Simulation summary

1. TaTi₂CN₂ (Imm2, orthorhombic): r2SCAN+rVV10 volume per atom 10.1 Å³/atom
2. MoW₂Ta (F4̄3m, cubic): LDA electronic density of states near the Fermi level (within about 0.2 eV) 0.415 states/eV per atom, ⟨vF⟩ 7.887 10⁵ m/s, Voigt–Reuss–Hill shear modulus 132.2 GPa, Young's modulus (Voigt–Reuss–Hill average) 345.4 GPa, elastic tensor component C11 510.8 GPa, elastic tensor component C12 189.6 GPa
3. L12 Ni₃Pt, +2% biaxial strain in the (110) plane: SCAN electronic density of states near the Fermi level (within about 0.2 eV) 1.186 states/eV per atom, ⟨vF⟩ 2.808 10⁵ m/s, spin polarization near the Fermi level -73.84 %, maximum local spin moment 0.924 μ_B
4. SnHgK₂Se₄ (I4̄2m, tetragonal), at 2 GPa: PBEsol calculated minimum vertical band gap 1.609 eV